bare Si(100) p(2×2) surface with tilted dimers, surface Si atom (bonded to 3 Si, and to N of the adsorbate; 0.4 Å below the adsorbate-free surface's top heavy atom) beside reacted SiH(NMe2)3 (split into C4H13N2Si (on Si) and C2H6N (on Si)), surface coverage 0.85 nm⁻² by r2SCAN ΔSCF on r2SCAN+rVV10 geometries (remark: its lab check passed, but had no case like this; other products may be lower) => Si 2p3/2 binding energy (referenced to the vacuum level of the adsorbate-free surface, calibrated to one measured line) 105.01 eV, Si 2p3/2 chemical shift referenced to the substrate's own Si 2p3/2 line 0.77 eV, initial-state term of ΔEB(Si 2p3/2) relative to the substrate line 0.65 eV, final-state relaxation term in BE(Si 2p3/2) − BE(substrate Si 2p3/2) 0.12 eV
clean NiSi(010) surface (indexed in Pnma with b as the shortest axis), surface Si atom (bonded to 4 Ni and Si, and to Br of the adsorbate; 0.1 Å above the adsorbate-free surface's top heavy atom) beside reacted SiBr4 (split into Br3Si (on Ni and Si) and Br (on Si)), surface coverage 0.89 nm⁻² by PBEsol ΔSCF on r2SCAN+rVV10 geometries (remark: its lab check passed, but had no case like this; the thin slab distorts; the surface is metastable, as it has a lower form; other products may be lower) => EB(Si 2p3/2) (EF = 0, calibrated to one experimental line) 99.95 eV, Si 2p3/2 chemical shift referenced to the substrate's own Si 2p3/2 line 0.18 eV
beta-Si3N4 (0001) (clean surface), surface Si atom (bonded to 3 N, and to C of the adsorbate; 0.3 Å below the adsorbate-free surface's top heavy atom) beside the adsorbed product of the step SiMe3(NMe2) → SiMe3* + NMe2*, surface coverage 0.67 nm⁻² by HSE06 ΔSCF on r2SCAN+rVV10 geometries (remark: its lab check passed, but had no case like this; the surface is metastable, as it has a lower form; the product may have lower forms) => Si 2p3/2 binding energy (referenced to the vacuum level of the adsorbate-free surface, calibrated to one measured line) 107.37 eV, Si 2p3/2 chemical shift referenced to the substrate's own Si 2p3/2 line 0.56 eV
bare Ru(0001), Si atom (in C6H18N3Si; bonded to 3 N, and to Ru of the surface) of reacted SiH(NMe2)3 (split into C6H18N3Si (on Ru) and H (on Ru)), coverage 0.99 per nm² by RPBE ΔSCF on r2SCAN+rVV10 geometries (remark: its lab check passed, but had no case like this; other products may be lower) => EB(Si 2p3/2) (EF = 0, calibrated to one experimental line) 100.69 eV
α-cristobalite SiO2(101) slab with a surface F density of 4.9 atoms/nm², surface Si atom (bonded to F and 3 O; 1.4 Å below the surface's top heavy atom; one of 4 alike) by r2SCAN ΔSCF on r2SCAN+rVV10 geometries (remark: its lab check passed, but had no case like this) => vacuum-referenced Si 2p3/2 core-level binding energy calibrated against one experimental peak 110.02 eV, Si 2p3/2 chemical shift referenced to the substrate's own Si 2p3/2 line 0.24 eV, initial-state term of ΔEB(Si 2p3/2) relative to the substrate line -0.02 eV, final-state relaxation term in BE(Si 2p3/2) − BE(substrate Si 2p3/2) 0.26 eV
Cl:Si0.5Ge0.5(100)-(2×1) with both atoms of every dimer singly Cl-terminated, surface Si atom (bonded to Cl, Si and 2 Ge; 2.1 Å below the surface's top heavy atom; one of 2 alike) by r2SCAN ΔSCF on r2SCAN+rVV10 geometries (remark: one random arrangement of the alloy) => vacuum-referenced Si 2p3/2 core-level binding energy calibrated against one experimental peak 106.08 eV, Si 2p3/2 chemical shift referenced to the substrate's own Si 2p3/2 line 0.77 eV, initial-state term of ΔEB(Si 2p3/2) relative to the substrate line 0.56 eV, final-state relaxation term in BE(Si 2p3/2) − BE(substrate Si 2p3/2) 0.21 eV
bare CoSi2(111), ending in a Si-Co-Si trilayer, surface Si atom (bonded to 3 Co and 3 Si, and to Si of the adsorbate; level with the adsorbate-free surface's top heavy atom; one of 2 alike) beside reacted SiH2I2 (split into SiH2 (on Co and Si) and 2 × I (on Co and Si)), coverage 0.91 per nm² by PBEsol ΔSCF on r2SCAN+rVV10 geometries (remark: its lab check passed, but had no case like this; other products may be lower) => EB(Si 2p3/2) (EF = 0, calibrated to one experimental line) 99.29 eV, Si 2p3/2 chemical shift referenced to the substrate's own Si 2p3/2 line -0.28 eV
bare amorphous InGaZnO4, Si atom (in Cl2HSi; bonded to H and 2 Cl, and to O of the surface) of reacted SiHCl3 (split into Cl2HSi (on O and Zn) and Cl (on Ga)), coverage 0.86 per nm² by PBEsol ΔSCF on r2SCAN+rVV10 geometries (remark: its lab check passed, but had no case like this; one small patch, and a learned potential made the glass; other products may be lower) => Si 2p3/2 binding energy (referenced to the vacuum level of the adsorbate-free surface, calibrated to one measured line) 108.41 eV
bare C54-TiSi2(001), surface Si atom (bonded to 2 Si and 4 Ti, and to C of the adsorbate; level with the adsorbate-free surface's top heavy atom) beside intact adsorbed acetic acid, coverage 0.64 per nm² by r2SCAN ΔSCF on r2SCAN+rVV10 geometries (remark: its lab check passed, but had no case like this; the thin slab distorts; the surface is metastable, as it has a lower form) => EB(Si 2p3/2) (EF = 0, calibrated to one experimental line) 99.29 eV, Si 2p3/2 chemical shift referenced to the substrate's own Si 2p3/2 line 0.31 eV, initial-state term of ΔEB(Si 2p3/2) relative to the substrate line 0.26 eV, final-state relaxation term in BE(Si 2p3/2) − BE(substrate Si 2p3/2) 0.05 eV